First-principles data

1. delafossite silver indium oxide (R$\bar{3}$m), Sb dopant on an Ag site, substitution level 1/7: HSE12 computed occupied-unoccupied gap 1.067 eV, net spin magnetization integrated over the cell 2 μB
2. molybdenum ditelluride, Al dopant on a Mo site in a sheet, with 6.25% aluminum: DFT (PBEsol) computed occupied-unoccupied gap 0.073 eV
3. Sn$_6$SiO$_8$ (I$\bar{4}$m2), Re dopant on a Sn site, substitution level 1/12: r2SCAN meta-GGA computed occupied-unoccupied gap 0.148 eV
4. GaAl3N4 (R3m), As substituting for N (site 6 of 8), 12.5% As: PBEsol+D3(BJ) computed occupied-unoccupied gap 0.000 eV
5. Mo$_2$SSe$_2$Te (Cm), As dopant on a Te site (site 2 of 2), substitution level 1/4: rVV10 computed occupied-unoccupied gap 0.000 eV
6. GeCu$_2$O$_4$ (C2/c), Nb dopant on a Ge site, substitution level 1/4: SCAN0 computed occupied-unoccupied gap 0.000 eV
7. GaInAgLa (F$\bar{4}$3m), Cd dopant on an In site, with 25% cadmium: HSE06 hybrid DFT computed occupied-unoccupied gap 0.000 eV, largest atomic spin magnetic moment 0.154 μB
8. Hg$_4$SSe$_2$Te (Pmm2), Ag dopant on a Hg site (next to 2 Se and 2 Te), substitution level 1/16: HSE06 hybrid DFT computed occupied-unoccupied gap 0.000 eV
9. AuLiS$_2$ (C2/m), P dopant on a S site, with 12.5% phosphorus: HSE12 computed occupied-unoccupied gap 0.000 eV
10. Ag$_2$GeSeTe$_2$ (Cm): r2SCAN meta-GGA computed occupied-unoccupied gap 0.167 eV
11. w-boron nitride (P6$_3$mc), Ni dopant on a B site, substitution level 1/36: DD-RSH-CAM computed occupied-unoccupied gap 4.389 eV, net spin magnetization integrated over the cell 3 μB, largest atomic spin magnetic moment 2.107 μB
12. AgCuAsO4 (I-4), Pb substituting for Ag, 1 in 4: r2SCAN meta-GGA (remark: doubtful) computed occupied-unoccupied gap 0.000 eV
13. SnGeSi$_{10}$ (Pmm2), Co dopant on a Si site (site 7 of 10), substitution level 1/20: HSE06 hybrid DFT computed occupied-unoccupied gap 0.000 eV
14. Y$_2$SiMoO$_8$ (C2), neutral Y vacancy (site 1 of 2), 24 atoms/cell: DD-RSH-CAM computed occupied-unoccupied gap 1.292 eV, net spin magnetization integrated over the cell 3 μB, largest atomic spin magnetic moment 0.653 μB
15. Al$_5$InP$_3$Sb$_3$ (P3m1), Pb dopant on an In site, substitution level 1/4: HSE06 hybrid DFT computed occupied-unoccupied gap 0.000 eV
16. AgGe2As3 (Cc), Sb substituting for As (site 1 of 3), 1 in 18: HSE06 hybrid DFT computed occupied-unoccupied gap 0.068 eV